Calculated properties

DFT-r2SCAN gives Th4Mn6Ge4C3 (C2/m) a maximum local magnetic moment of 2.89 μ_B, a magnetic polarization J of 0.00 T, a Fermi-level spin polarization magnitude of 0.0 % and a lowest energy among non-FM spin configurations, referenced to FM of -227 meV per magnetic atom.

DFT-r2SCAN gives UNbB4 (Pbam) (remark: the magnetic order is undecided) a net magnetization of 0.34 μ_B/atom.

DFT-r2SCAN predicts that SnNi₂Ca (R3̄m) has a mean atomic volume of 17.5 Å³ per atom.

DFT-HSE06 gives TiCs₂S₄ (C222₁) a theoretical minimum direct band gap of 2.16 eV.

r²SCAN+rVV10 predicts that PbTlNi₃S₂ (R3̄m) has an E_form of -0.37 eV per atom.

DFT-r2SCAN predicts that distrontium iridium tetroxide (I4/mmm) has a maximum local magnetic moment of 0.42 μ_B, a magnetic polarization J of 0.11 T, a Fermi-level spin polarization magnitude of 64 % and a lowest energy among non-FM spin configurations, referenced to FM of 0.0 meV per magnetic atom. As measured, Sr2IrO4 (I41/acd) has an ordered moment of 0.3 μB (for Ir) and a saturation moment per atom of 0.0071 μB (polycrystal, 5 K, weak ferromagnet, moment at 70 kOe, vibrating sample magnetometer).

DFT-HSE06 predicts that KLi2PS4 (I-42m) has a mean atomic volume of 21.6 Å³ per atom.

DFT-r2SCAN gives SnBa₂P₄ (I4̄2d) a net magnetization of 0.00 μ_B/atom.

DFT-r2SCAN predicts that boron orthophosphate (Pc) has an E_form of -2.47 eV per atom.

r²SCAN+rVV10 gives TiCoAs (Pnma) a ρ_calc of 7.63 g/cc, a formation energy with respect to competing phases of 81 meV/atom, an atomization energy per atom of 5.11 eV per atom and an electronic DOS g(E_F) of 0.19 per eV per atom.

DFT-r2SCAN gives Ir₆Mn₆Ti (Cmmm) a maximum local magnetic moment of 3.68 μ_B, a magnetic polarization J of 0.00 T, a Fermi-level spin polarization magnitude of 0.0 % and a lowest energy among non-FM spin configurations, referenced to FM of -432 meV per magnetic atom.

r²SCAN+rVV10 gives tin tetrafluoride (I4/mmm) a G of 45 GPa and a Young's modulus E of 108 GPa.

DFT-r2SCAN gives high-temperature hexagonal barium monoaluminate a ρ_calc of 4.07 g/cc and an atomization energy per atom of 6.26 eV per atom. Experimentally, BaAl2O4 (P63) has a density of 3.99 g/cm³.

DFT-HSE06 predicts that NaKSeF₆ (P2₁/m) has a theoretical bandgap energy of 5.82 eV.

DFT-r2SCAN predicts that Re₂Gd₂Si₂C (C2/m) has a mean atomic volume of 17.4 Å³ per atom.

DFT-r2SCAN predicts that Fe₇MnN (I4̄m2) has a mean atomic volume of 11.5 Å³ per atom.

DFT-r2SCAN gives Sn₄Rh (P2₁/m) an E_form of -0.16 eV per atom.

DFT-r2SCAN gives Li₃B₄N₅ (Cm) an E_form of -1.01 eV per atom.

optB86b-vdW gives SbNH₃Cl₅ (P1) a mean atomic volume of 20.0 Å³ per atom.

DFT-r2SCAN gives Mn₂SrSb₂ (I4₁md) a net magnetization of 0.00 μ_B/atom.

DFT-r2SCAN gives IrRu₃Mg₂Si₂ (P4̄m2) a ρ_calc of 9.45 g/cc, an atomization energy per atom of 5.30 eV per atom and an electronic DOS g(E_F) of 0.63 per eV per atom.

DFT-PBE gives AlIr₄HfLi₂ (I4₁/amd) a net magnetization of 0.00 μ_B/atom.

DFT-r2SCAN gives RbBOF2 (Pnma) an E_form of -2.96 eV per atom.

DFT-r2SCAN gives Cu₂KCl₃ (Cmcm) a ρ_calc of 3.20 g/cc, a formation energy with respect to competing phases of 29 meV/atom and an atomization energy per atom of 3.21 eV per atom.